formula, space group, case, method, remark, result
orthorhombic TiSi2, #70, "vacancy-mediated magnesium diffusion, replacing silicon, with a silicon-site vacancy as its partner, axes labelled in order of increasing length a, b, c", PBEsol on r2SCAN geometries, not checked against measurements; activation energies built on it missed their lab check, "activation energy for migration in three dimensions 1.15 eV; maximum saddle-point energy of the dopant-moving jumps, with the lowest dopant–vacancy pair as zero 0.26 eV"
Al, -, "diffusion of aluminum-site tin via aluminum vacancies, path: the lowest for long-range travel", RPBE, -, diffusion barrier 0.69 eV
diffusion of the Ni self-interstitial in bulk Pnma NiSi, -, -, r2SCAN+rVV10, the same calculation in r2SCAN missed its lab check; a path might leave an antisite behind, migration barrier Em 2.08 eV
diffusion of the Si vacancy along the coincidence interface of tetragonal WSi2(110) with N-terminated TiN(111), -, "4:9 coincidence cell, rotation angle 0.2°, TiN strained by 1.2% and 0.4%", DFT (PBEsol), the same calculation in r2SCAN missed its lab check; an idealized interface, "activation energy for migration along [-111] 0.84 eV; in-plane migration barrier perpendicular to [-111] 0.84 eV; lowest-direction migration energy relative to bulk 0.17 eV; migration barrier in the easiest direction minus the bulk's, plus the segregation energy -0.71 eV"
cubic RuAl, #221, "vacancy-mediated iron diffusion, occupying the Ru lattice site, associated with a missing Ru atom", r2SCAN meta-GGA, not checked against measurements; an upper bound; activation energies built on it missed their lab check, "activation energy for migration in three dimensions 2.29 eV; maximum saddle-point energy of the dopant-moving jumps, with the lowest dopant–vacancy pair as zero 1.98 eV"
cubic TiN, #225, "vacancy-mediated ruthenium diffusion, occupying the N lattice site, associated with a missing N atom", RPBE on r2SCAN geometries, not checked against measurements; activation energies built on it missed their lab check, "activation energy for migration in three dimensions 2.40 eV; maximum saddle-point energy of the dopant-moving jumps, with the lowest dopant–vacancy pair as zero 0.41 eV"
diffusion of the Sc self-interstitial in bulk L12 Al3Sc, -, -, RPBE, "not checked against measurements; the defect's lowest form includes an antisite, and might come apart; a path might leave an antisite behind", migration barrier Em 0.79 eV
3C-SiC, #216, "hydrogen hopping between interstitial positions, path: the lowest for long-range travel, charge +1", DFT (PBEsol), not checked against measurements, "diffusion barrier 0.45 eV; pressure derivative of the migration barrier, dE_m/dP -0.7 Å^3; dE_m/dε for in-plane biaxial strain, (001) plane (ε > 0 in tension, min. over orientations) -9 meV/%; dE_m/dε for in-plane biaxial strain, (001) plane (ε > 0 in tension, max. over orientations) 54 meV/%; (∂Em/∂ε)_min over orientations, uniaxial stress along [110], tension positive -5 meV/%; largest (most positive) strain coefficient of the migration energy among orientations, under uniaxial tension along [110] 64 meV/%"
tetragonal TiAlN2, #141, "vacancy-mediated zinc diffusion, ordered-alloy cell, substitutional defect at N as a complex with a N monovacancy", PBEsol on r2SCAN geometries, not checked against measurements; activation energies built on it missed their lab check, "activation energy for migration in three dimensions 3.18 eV; maximum saddle-point energy of the dopant-moving jumps, with the lowest dopant–vacancy pair as zero 0.83 eV"
vacancy on the bcc W(111) surface, -, non-reconstructed surface, r2SCAN meta-GGA, this method missed its lab check on pure metals' adatoms; this ideal face wouldn't be stable in equilibrium, "Em 2.13 eV; activation energy of diffusion, formation plus migration 2.89 eV"
Si adatom on the Si-terminated (110) surface of FeB-type HfSi, -, surface atoms repositioned to the most stable arrangement identified in the cell of the ideal termination, RPBE, the same calculation in r2SCAN missed its lab check on pure metals' adatoms; a lower path may exist; uses lower magnetic states in which it wasn't relaxed, "Em (∥ [001]) 0.77 eV; diffusion activation energy parallel to [001], including the defect formation energy, for the stoichiometric crystal at 300 °C 1.01 eV; migration barrier perpendicular to [001] 1.18 eV; diffusion activation energy Q = E_f + Em across [001], stoichiometric crystal at 300 °C 1.43 eV"
diffusion of the Al self-interstitial along the metastable form of the Σ5 (310)[001] symmetric tilt grain boundary in θ-CuAl2, -, -, r2SCAN meta-GGA, "not checked against measurements; metastable, as the host can rebuild around the defect; the defect's lowest form includes an antisite, and might come apart", activation energy for migration along [001] 0.50 eV
Al adatom on Al/Ni-terminated D513 Ni2Al3(01-11), -, ideal surface with the energetically preferred termination, DFT (PBEsol), the same calculation in r2SCAN missed its lab check on pure metals' adatoms; this ideal face wouldn't be stable in equilibrium, "Em (∥ [100]) 0.40 eV; diffusion activation energy parallel to [100], including the defect formation energy, for the stoichiometric crystal at 300 °C 0.69 eV; migration barrier perpendicular to [100] 0.63 eV; diffusion activation energy Q = E_f + Em across [100], stoichiometric crystal at 300 °C 0.91 eV"
tetragonal Mo2N, #141, silicon hopping between interstitial positions, optB86b-vdW on r2SCAN geometries, "not checked against measurements; the host's order may not be its lowest; the perfect host can distort, which makes this less sure; a lower, rearranged form of the interstitial may be missing; a lower, disordered structure isn't counted", "Em in the (001) plane 1.70 eV; activation energy for migration in three dimensions 2.15 eV; formation energy of the highest transition state for Si migration, referenced to bulk Si 4.92 eV"
diffusion of the Al vacancy along the coincidence interface of NiAl(110) with bcc Ta(110), -, "matched at 2:3 surface cells, rotated by 0°, Ta strained by 0.1% and 0.1%", DFT (PBEsol), the same calculation in r2SCAN missed its lab check; an idealized interface, "activation energy for migration along [001] 1.70 eV; activation energy for migration along [1-10] 2.04 eV; lowest-direction migration energy relative to bulk -0.20 eV; migration barrier in the easiest direction minus the bulk's, plus the segregation energy -0.47 eV"
cubic ZrN, #225, zinc hopping between interstitial positions, optB86b-vdW on r2SCAN geometries, not checked against measurements, "activation energy for migration in three dimensions 1.90 eV; formation energy of the highest transition state for Zn migration, referenced to bulk Zn 9.90 eV; E_int − E_min, with E_int for the true interstitial and E_min for the lowest-energy form, on a host site 0.74 eV; diffusion barrier between interstitial sites, excluding paths that rest on a host atom's site 1.16 eV"